Rh2MnAl (Fm-3m) / r²SCAN / formation energy -0.85 eV/atom
LaNiGe₃ (Cmmm) / r²SCAN / formation energy -0.63 eV/atom
Ge₃Se₄ (C2/m) / r2SCAN+rVV10 / formation energy -0.16 eV/atom
CaGeTe₂ (P4/mmm) / r²SCAN / formation energy -0.91 eV/atom
Co₃(AsO₄)₂ (P2₁/c) / r2SCAN+U / formation energy -1.43 eV/atom; vs expt.: Co3(AsO4)2 (phase not stated): formation enthalpy -1864.3 kJ/mol (298.15 K)
Cu₂ZnSiTeS₃ (Cm) / r2SCAN+rVV10 / formation energy -0.52 eV/atom
BeMoO₄ (I-4) / r²SCAN / formation energy -2.36 eV/atom
MgZnS₂ (P-4m2) / r2SCAN+rVV10 / formation energy -1.29 eV/atom
Hf₂ZrN₄ (Cmcm) / r2SCAN+rVV10 / formation energy -1.93 eV/atom
cubic Mn₂RuGa / r²SCAN / formation energy -0.29 eV/atom
Mg2ZnAs2 (P3m1) / r2SCAN+rVV10 / formation energy -0.60 eV/atom
GeAs₂Te₄ (R-3m) / r²SCAN / formation energy 0.02 eV/atom
Sr2V3O9 (Cc) / HSE06 / formation energy -2.82 eV/atom
ZnTiF₆ (Fm-3m) / r²SCAN / formation energy -3.28 eV/atom
SrZn₂ (P6/mmm) / r²SCAN / formation energy -0.25 eV/atom
SrHfO₃ (Pnma) / r²SCAN / formation energy -3.65 eV/atom; vs expt.: formation enthalpy -426.26 kcal/mol (298 K)
LiV₂O₅ (Pmn2₁) / r2SCAN+U / formation energy -2.41 eV/atom
D03 Fe3Ga (Fm-3m) / r²SCAN / formation energy -0.06 eV/atom
NaRhCd3 (Cmmm) / r²SCAN / formation energy -0.04 eV/atom
HoCd₄ (Imma) / r²SCAN / formation energy -0.24 eV/atom
NbAu₈ (I4/mmm) / r²SCAN / formation energy 0.02 eV/atom
AgBr₂Cl (Cm) / r²SCAN / formation energy -0.30 eV/atom
Sr₃Sc₄O₉ (R3) / r²SCAN / formation energy -3.52 eV/atom
Ag₂CuAsSe₄ (I-4) / GGA-PBEsol / formation energy -0.06 eV/atom
Cs₂Ba₂O₃ (R-3m) / r2SCAN+rVV10 / formation energy -2.12 eV/atom
Sb2Se2S (R-3m) / r2SCAN+rVV10 / formation energy -0.28 eV/atom
Cu₂Sn (P6₃/mmc) / r²SCAN / formation energy 0.22 eV/atom
Ti₃VC₄ (Pm-3m) / r²SCAN / formation energy -0.86 eV/atom
MgMnGe (P4/nmm) / r²SCAN / formation energy -0.30 eV/atom
Ni2HfSb (P63/mmc) / r²SCAN / formation energy -0.54 eV/atom
Sc₆S₅ (C2/m) / GGA-PBEsol / formation energy -1.85 eV/atom
MgSc2S4 (Fd-3m) / r2SCAN+rVV10 / formation energy -2.07 eV/atom